DFT results

DFT-LDA gives a (001)-oriented surface of Ca2Pd2Au3 (C2/m) (12.8 Å thick film) a vacuum work function of 4.32 eV.